When Ru substituting for Ti in Pb2TiNbO6 in P4/mmm (1 in 4) is calculated with DFT (PBEsol), the ΔE_sub is 5.29 eV.
We ran optB86b-vdW on the point defect As_Te in Rb2KTeH in P4/mmm (1/8 substitution) (remark: doubtful: it includes the strain energy of another functional's geometry) and found that its ΔE_sub is 2.76 eV.